Within r²SCAN+rVV10, the reaction Ru(EtCp)(NC4H4) → Ru(EtCp)* + NC4H4* (Ru(EtCp)(NC4H4) = (ethylcyclopentadienyl)(pyrrolyl)ruthenium) on clean Ru(0001) surface (1.01 nm² cell) (remark: crowded by its periodic images) is found to have a Bader atomic charge of the N atom taking part in the reaction, at the transition state of -1.11 e. the bcc Mo(110) metal-to-metal contact with an interfacial layer of melt-quenched Ti2ON, ca. 10 Å thick (the lowest in energy of 3 small samples, listed from the bottom up, close-packed rows parallel) was studied in RPBE (remark: the same calculation in r2SCAN missed its lab check; a learned potential made the glass), where its rigid W_sep at the weakest rigid cut equals 3.65 J/m^2, its relaxed work of separation at the weakest rigid cut equals 3.05 J/m^2, its rigid work of separation between the lower Mo and the Ti2ON equals 3.83 J/m^2 and its W_sep (rigid), Ti2ON to upper Mo equals 3.65 J/m^2. Within RPBE on r²SCAN geometries, vacancy-mediated migration of aluminum in MoC (molybdenum monocarbide) (space group P-6m2) (on C's site, paired with a vacancy of C) (remark: not checked against measurements) is found to have an Eb(solute–vacancy), with Eb > 0 for attraction of 0.30 eV. Within RPBE//rev-vdW-DF2, the reaction step from MoO2Cl2* and AlH2* to AlH2Cl* and MoO2Cl* on the Mo(110) facet (remark: close to its periodic image, so may depend on the cell's size; only an estimate, as no saddle converged) is found to have an ETS − EIS, with the reactants adsorbed separately as the initial state of 0.56 eV. gaseous ZrH(NHMe)3⁻ (doublet, anion of: hydridotris(methylamido)zirconium) was studied in ωB97X-D3(BJ) (remark: the ion is at best metastable), where its Zr partial atomic charge (Hirshfeld) equals 0.36 e, its net Hirshfeld charge on the single-atom hydrogen ligand of the central zirconium equals -0.28 e, its least positive Hirshfeld charge on one methylamido ligand equals -0.38 e, its most positive Hirshfeld charge on one methylamido ligand equals -0.34 e, its Hirshfeld spin density on Zr equals 0.77 and its Hirshfeld spin density on the terminal H of the central Zr atom equals 0.03. Within r²SCAN+rVV10 on r²SCAN geometries, an additional yttrium atom in the amorphous Al2O3 matrix (charge +3, Fermi level at mid-gap, mean over cells' lowest sites) (remark: not checked against measurements; a learned potential made the glass; the glass settled further in some cells) is found to have a solution energy referenced to bulk Y of -4.04 eV and a solution energy (atomic Y reference) of -8.37 eV. W substituting for Si at the (112)[1-10] symmetric tilt grain boundary in C11b MoSi2 (one solute atom per 0.82 nm²) was studied in r2SCAN meta-GGA (remark: not checked against measurements; the solute relaxes over 1 Å off that site), where its E_seg,min (from a substitutional site in bulk MoSi2, negative if bound) equals -2.52 eV. Within LAK on r²SCAN geometries, an O atom (bonded to 3 Ga; 3.31 Å from the defect) at an O vacancy holding two H (charge 0; as two H on metals; the missing O was bonded to 1 Ga and 2 Zn; nearest metals Zn at 1.7 Å, Ga at 2.2 Å, Zn at 2.6 Å, Zn at 3.3 Å and Ga at 3.7 Å) in amorphous InGaZnO4 of low density (5.53 g/cm³) (remark: such values missed their lab check; a learned potential made the glass; includes a lasting rearrangement of the glass) is found to have a C_Q(¹⁷O) of 4.54 MHz. Within r2SCAN meta-GGA, Ti at the coincidence interface of Cu(111) with N-terminated WC-type TaN(0001) (one solute atom per 0.66 nm², matched at 4:3 surface cells, rotated by 30°, TaN strained by -0.6% and -0.6%) (remark: not checked against measurements; an idealized interface, with no sites tried inside the TaN; the two sides sheared, so it depends on the coverage; the fracture surfaces are metastable) is found to have a free-surface segregation energy of a solute from a substitutional site in bulk Cu to the Cu fracture surface (negative if bound) of -0.04 eV. Within optB88-vdW//rev-vdW-DF2, the reaction Al(acac)* → Al* + acac* on Al-terminated θ-CuAl2(001) precovered with 10.9 O per nm² (1.46 nm² cell, acac: acetylacetonate) (remark: this method puts whole depositions too far uphill; the surface itself rearranges; the layer rearranges into a lower form than its reference; the layer has a lower arrangement that the search missed; may include a further rebuilding of the surface) is found to have an energy change of the surface reaction, each species adsorbed on its own of -0.64 eV. The reaction Si2H6(g) + H* → SiH3* + SiH4(g) (exchange with a surface group; the molecule's Si atom gives one of its own H atoms to the leaving group, and takes the surface's) at a surface Si atom on Si(001)-(2×1):H (2.36 nm² cell) was studied in transition-state theory on r²SCAN+rVV10 (remark: not checked against measurements), where its log10 k (s⁻¹) for barrier crossing from the adsorbed state, 800 °C equals 4.0. SiClCH3 adsorbed on Cu(111) was studied in r²SCAN+rVV10//rev-vdW-DF2 (remark: the same calculation in rev-vdW-DF2 missed its lab check), where its ΔEf [CH4(g)/SiH4(g)/HCl(g)/H2(g) reference] equals -1.21 eV. the interface between fcc Cu(111) and C49-type HfSi2(001) (listed from the bottom up, matched at 19:4 surface cells, strained by up to 1.9%, each crystal's close-packed rows turned from the last one's by 1°) was studied in r2SCAN meta-GGA (remark: this method missed its lab check; an idealized interface), where its interfacial work of adhesion, HfSi2 overlayer on Cu equals 2.37 J/m^2. The reaction Hf(NEtMe)4 → HfC12H32N4(H)* (in which the surface's O-H bond parts, with what it took from the surface in brackets; Hf(NEtMe)4 = tetrakis(ethylmethylamido)hafnium) at a full inhibitor layer of aniline (bound by aniline + OH* → C6H6N* + H2O; 4.2 per nm²) on amorphous HfO2 surface bearing 6.7 OH groups per nm² (1.19 nm² cell) was studied in ωB97M-V//r²SCAN+rVV10 (remark: not checked against measurements; a product has no bond to the surface, and might desorb; a surface atom is drawn up, over an unknown barrier; one patch of a glass that a learned potential made), where its energy change of reaction from isolated reactants to adsorbed products equals 1.00 eV. Within r2SCAN meta-GGA, Co on Si's site in 4H-SiC (space group P63mc) (on the hexagonal site of Si, net spin 1 μB at charge 0 and 2 μB at charge -1, in a metastable form at charge -1) (remark: from an extrapolated curve; such barriers missed their lab check, and real ones can be far lower) is found to have a classical electron trapping barrier from configuration-coordinate potential energy curves, defect charge 0 before capture of 0.74 eV and an Eb,p (classical, CC diagram, q = -1 before capture) of 0.78 eV. a Si dangling bond bonded to two Si atoms and one Ge atom near the SiO2/strained Si0.75Ge0.25(110) interface, Si0.75Ge0.25 at the in-plane lattice constant of Si (0.9 Å into the Si0.75Ge0.25 from interface 2) was studied in HSE06 hybrid DFT (remark: one site in one model; one charge is only metastable; this method failed its lab check on Si and SiC), where its vertical trap level above EV of Si0.75Ge0.25, charge state +1 → 0 equals 0.15 eV, its energy gained by relaxing the defect in charge state 0 from the geometry of charge state +1 equals 0.19 eV, its vertical trap level above EV of Si0.75Ge0.25, charge state 0 → +1 equals -0.24 eV, its energy gained by relaxing the defect in charge state +1 from the geometry of charge state 0 equals 0.21 eV and its configuration coordinate displacement ΔQ for the +1/0 transition equals 2.0 amu^½ Å.